Formula & Space group & measured & Method & Remark & Formation energy [eV atom⁻¹] \\
\hline
SrIr3In2 & P6/mmm & - & SevenNet-0 (machine-learned potential) & - & -0.15 \\
hexagonal Al₅Cu₂Ru & P-6m2 & - & GAM & doubtful: it includes the strain energy of another functional's geometry & 0.10 \\
rhombohedral CuF₆Gd & R-3m & - & SevenNet-0 (machine-learned potential) & - & -2.53 \\
C6H8As2 & P21/c & - & LDA & doubtful: it includes the strain energy of another functional's geometry & 0.08 \\
trigonal Al₄Fe₃Mn₂ & P-3m1 & - & MACE-MPA-0 (machine-learned potential) & - & -0.27 \\
rhombohedral Co₃MoRuTi & R3m & - & RPA@r²SCAN & doubtful: it includes the strain energy of another functional's geometry & 0.01 \\
hexagonal AgAlY & P-62m & - & PBEsol & - & -0.46 \\
rhombohedral HfLuN₂ & R-3m & - & PET-OMat-S (machine-learned potential) & - & -1.92 \\
hexagonal Se₈Ta₃W & P-6m2 & - & PET-OMAD-S (machine-learned potential) & doubtful: it includes the strain energy of another functional's geometry & -0.76 \\
MnCr6Al6 & Immm & - & WC & doubtful: it includes the strain energy of another functional's geometry & 0.09 \\
Sr3N2 & C2/m & Sr3N2 (phase not stated): formation enthalpy -91.4 kcal/mol, or -0.793 eV/atom (298 K) & PBEsol & - & -0.59 \\
monoclinic Al₃La₃Ru₂ & C2/m & - & PET-OMat-S (machine-learned potential) & - & -0.42 \\
tetragonal MnNi₅Pt₄ & P4/m & - & SevenNet-0 (machine-learned potential) & - & -0.12 \\
HfPtO4 & C2/m & - & SevenNet-0+D3(BJ) (machine-learned potential) & - & -1.89 \\
tetragonal Ni₂TiZn & P4/mmm & - & PET-OMat-S (machine-learned potential) & - & -0.36 \\
monoclinic LuNbS₄ & C2/c & - & r²SCAN-L & doubtful: it includes the strain energy of another functional's geometry & -1.46 \\